Calculated properties

With B3LYP-D4/C-PCM with no outer waters, we obtain for aqueous [IrCl3(H2O)3] (octahedral, singlet) a shortest bond length from Ir to Cl of 2.344 Å, a longest bond length from Ir to Cl of 2.383 Å, a shortest bond length from Ir to water of 2.077 Å and a longest bond length from Ir to water of 2.128 Å.
Calculations on the [IrCl4(H2O)2]⁻ anion in water (octahedral, singlet) with B3LYP-D4/C-PCM with no outer waters yield a shortest bond length from Ir to Cl of 2.352 Å, a longest bond length from Ir to Cl of 2.394 Å and a bond length from Ir to water of 2.137 Å.